gas-phase dissociative ionization e⁻ + ZnCl(acac) → Zn(acac) + Cl⁺ + 2 e⁻, acac: acetylacetonato; B2GP-PLYP-D3(BJ)//ωB97X-D3(BJ) (remark: not checked against measurements); thermochemical threshold energy at 0 K 17.43 eV
Si(111), with one H on each top Si atom, etch step (*Si)Si(OH)3 + HCl(g) → *SiH + SiCl(OH)3(g) (HCl breaking the last Si-Si back bond), 1.15 nm² cell; transition-state theory on r2SCAN+rVV10 (remark: this method missed its lab check on barriers); log10 of the rate of crossing the barrier in s⁻¹ (from the gas at 1 Torr, per free site, 25 °C) -12.4; log10 of the rate of crossing the barrier in s⁻¹ (from the gas at 1 Torr, per free site, 250 °C) -6.4; log10 of the rate of crossing the barrier in s⁻¹ (from the gas at 1 Torr, per free site, 600 °C) -3.1; log10 of the rate constant of crossing the barrier in s⁻¹ (from the adsorbed state, 25 °C) -8.9; log10 of the rate constant of crossing the barrier in s⁻¹ (from the adsorbed state, 250 °C) -0.3; log10 of the rate constant of crossing the barrier in s⁻¹ (from the adsorbed state, 600 °C) 4.3
free-standing (001) slab of polar orthorhombic (Pca21) ZrO2 with 6 cation layers, polar axis c, 1×2 cell, with 2 × (OH⁻ added on the positive face and H⁺ added on the negative face), doped with 1 Ge for Zr per 53 Å² cell, dopants in the middle layers; one-shot HSE06 on r2SCAN+rVV10 orbitals and geometries (remark: not checked against measurements); solution energy (taking up rutile GeO2 and giving off monoclinic ZrO2) 0.709 eV per Ge
amorphous Ta2O5 with 4.7 OH per nm², reaction Mo(CO)6 → Mo(CO)5* + CO, 1.27 nm² cell, gas at 10 Pa; transition-state theory on r2SCAN+rVV10 (remark: this method missed its lab check on sticking probabilities; one patch of a glass that a learned potential made; the slab has a lower form); Arrhenius activation energy of the reaction from the adsorbed state (250 °C) 1.22 eV; log10 of the prefactor of the reaction from the adsorbed state in s⁻¹ (250 °C) 13.0; log10 of the rate constant of the reaction from the adsorbed state in s⁻¹ (250 °C) 1.3; log10 of the reverse rate constant in s⁻¹ (250 °C) 6.7; log10 of the reaction probability per collision (250 °C) -9.2
P4mm BaTiO3(001) ferroelectric capacitor with RuO2-terminated SrRuO3(001) top and bottom electrodes in short circuit, 17 cation planes thick, ending in BaO, cubic perovskite SrRuO3 strained to fit the film, abrupt single-domain model, with Pb in place of all the outermost cations at its top interface, polarized away from the top interface; TASK on r2SCAN+rVV10 geometries (remark: not checked against measurements; a band edge is near the Fermi level in r2SCAN+rVV10, so carriers may spill into the film; sensitive to spin in the reference capacitor); shift of the top interface's electron barrier from the stoichiometric interface's -0.14 eV
pristine Ru(0001), surface Ru atom (bonded to 9 Ru, and to Mo of the adsorbate; 0.1 Å below the adsorbate-free surface's top heavy atom) beside the adsorbed product of the step MoOCl4 → MoOCl3* + Cl*, adsorbate coverage of 0.99 per nm²; r2SCAN ΔSCF on r2SCAN+rVV10 geometries (remark: its lab check passed, but had no case like this; the product may have lower forms); core-level Ru 3d5/2 binding energy (from the Fermi level, calibrated to one measured line) 279.63 eV; core-level Ru 3d5/2 binding-energy shift (relative to the substrate's own line) -0.37 eV; initial-state part of the Ru 3d5/2 shift (relative to the substrate's own line) -0.38 eV; final-state (screening) part of the Ru 3d5/2 shift (relative to the substrate's own line) 0.01 eV
non-crystalline In-Ga oxide of metal composition In:Ga = 3:1, O atom (bonded to 3 In at 2.03 to 2.21 Å), undefected host, quenched structure no. 3; LAK on r2SCAN geometries (remark: such values missed their lab check; a learned potential made the glass); quadrupole coupling C_Q of ¹⁷O 4.01 MHz
Cl-covered Si(001)-(2×1) whose reaction site has one Ge atom directly underneath, reaction H2(g) + Cl* → H* + HCl(g) (exchange with a surface group; the two bonds swap partners) at a surface Si atom, slab model with a 2.36 nm² lateral cell; rev-vdW-DF2//r2SCAN+rVV10 (remark: not checked against measurements); adsorption energy before reaction (negative if bound) -0.04 eV; reaction energy (from the separated reactants to the separated products) 0.78 eV; reaction energy (from the separated reactants to the adsorbed products, before desorption) 0.63 eV; desorption energy of the gaseous product 0.15 eV
amorphous Si3N4 functionalized with fluorine at 4.3 atoms/nm² and NH at 4.3 groups/nm², (cyclopentadienyl)tris(dimethylamido)hafnium adsorbed, 1.16 nm² of surface per supercell; transition-state theory on r2SCAN+rVV10 (remark: not checked against measurements; one patch of a glass that a learned potential made; the adsorbed molecule has a nearly broken bond; the slab has a lower form); log10 of the rate constant of molecular desorption in s⁻¹ (150 °C) 10.9
PtCl2(CO)2(a) + SiCl3(a) → PtCl(CO)2(a) + SiCl4(a) step at the silicon-terminated (011) plane of PtSi (indexed with b < a < c); harmonic transition-state theory on optB88-vdW//rev-vdW-DF2 (remark: the same calculation in rev-vdW-DF2 missed its lab check on barriers; a pose with a barely broken bond is lower; further bonds break past the saddle); log10 of the forward rate constant in s⁻¹ (200 °C, per site at unit coverages) 7.1; log10 of the forward rate constant in s⁻¹ (300 °C, per site at unit coverages) 8.0; log10 of the forward rate constant in s⁻¹ (400 °C, per site at unit coverages) 8.7
the gas-phase ligand exchange AlH(CH3)2 + AlI3 → Al(CH3)2I + AlHI2; ωB97X-D3(BJ); reaction entropy at 298 K and 1 bar 10.6 J/(mol K); zero-point contribution to the reaction enthalpy 1.9 kJ/mol
amorphous 3:1:2 indium-gallium-zinc oxide, O atom (neighbours Ga at 1.88 Å (which has 4 O), Ga at 1.89 Å (4 O), Ga at 1.90 Å (3 O); 3.1 Å from the defect) at an O vacancy (charge +1; the missing O was bonded to 2 In, 1 Ga and 1 Zn; nearest metals Ga at 1.8 Å, In at 2.2 Å, In at 2.6 Å, Zn at 2.7 Å and Ga at 3.7 Å); HSE06 on r2SCAN geometries (remark: not checked against measurements; a learned potential made the glass; it may ionize in a larger cell; this form is never the stable one in HSE06); isotropic ¹⁷O hyperfine coupling -68.0 MHz; principal ¹⁷O hyperfine value (smallest in size) -58.0 MHz; principal ¹⁷O hyperfine value (middle in size) -58.4 MHz; principal ¹⁷O hyperfine value (largest in size) -87.6 MHz